PBEsol on HSE06 geometries predicts that Al_Y in cubic Y₂O₃ [Ia3̄, no. 206] (charge -1, spin 1/2, on the Y site with 6 O at a mean 2.28 Å, about C1 symmetry, nucleus: Y with 6 O at 2.22 to 2.38 Å, 3.83 Å from the atom with the most spin) (remark: hardly checked against measurements for such a metal; the orbital term is left out, and may be large; the isotropic part lacks core polarization) has an isotropic HFCC of ⁸⁹Y of -17.5 MHz and an A_dip(⁸⁹Y) (A∥ = A_iso + 2A_dip) of -1.75 MHz.